Calculated properties

| Crystal | Space group | System | Theory | Workfunction [eV] |
|---|---|---|---|---|
| (010)-oriented Fe1 Re2 Si1 surface | Imm2, no. 44 | - | r2SCAN meta-GGA | 5.0 |
| (0001)-oriented Br1 Ir1 Lu1 surface | P-3m1, no. 164 | - | r²SCAN+rVV10 | 4.6 |
| YNiB4 | I4/mmm | (111) surface, no spin | r²SCAN+rVV10 | 4.3 |
| (012)-oriented Ca3 Ga8 Zn3 surface | Immm, no. 71 | - | r2SCAN meta-GGA | 3.7 |
| (01-12)-oriented Au6 Pd12 Sn1 surface | R-3, no. 148 | - | r2SCAN meta-GGA | 5.1 |
| NiRhAs | Pnma | (110) surface, no spin | r2SCAN meta-GGA | 4.8 |
| (201)-oriented S2 Zr5 surface | C2/c, no. 15 | - | r²SCAN+rVV10 | 3.5 |
| (101)-oriented Co3 Ga2 Ge2 surface | Immm, no. 71 | - | r²SCAN+rVV10 | 4.9 |
| (110)-oriented Al1 Fe3 Si2 surface | P4/mmm, no. 123 | no spin | r2SCAN meta-GGA | 4.8 |
| (311)-oriented MgCu2-type BaPt2 surface | - | - | r2SCAN meta-GGA | 2.7 |
| ScWB4 | Pbam | (041) surface | r2SCAN meta-GGA | 4.5 |
| MoGe2 | P6222 | (0001) surface | r2SCAN meta-GGA | 4.3 |
| (110)-oriented Au2 Ce1 In1 surface | Fm-3m, no. 225 | - | GGA-PBEsol | 3.6 |
| (10-12)-oriented C14 Ti2Ni3Si surface | - | no spin | GGA-PBEsol | 3.9 |
| (131)-oriented Ge2 Sc1 surface | Cmcm, no. 63 | - | r²SCAN+rVV10 | 4.1 |
| Fe3Ni3Pt2 | Pmmm | (112) surface | r2SCAN meta-GGA | 5.0 |
| (11-24)-oriented P6 Ta5 surface | P63/mcm, no. 193 | - | r2SCAN meta-GGA | 4.6 |
| (011)-oriented Mo1 V1 surface | Cmmm, no. 65 | - | r2SCAN meta-GGA | 3.9 |
| (110)-oriented Bi1 In3 Te2 surface | I4/mmm, no. 139 | - | r2SCAN meta-GGA | 4.3 |
| (100)-oriented Ge2 Sc3 surface | P4/mbm, no. 127 | - | r2SCAN meta-GGA | 3.6 |
| (100)-oriented Hf1 Ru2 Zr1 surface | Fm-3m, no. 225 | - | r2SCAN meta-GGA | 3.3 |
| (2-1-13)-oriented Al1 Fe8 surface | R-3, no. 148 | - | r2SCAN meta-GGA | 4.8 |
| Ti5N4 | R-3m | (10-17) surface | r2SCAN meta-GGA | 3.1 |
| (211)-oriented Ba1 O3 W1 surface | Pm-3m, no. 221 | - | r²SCAN+rVV10 | 3.4 |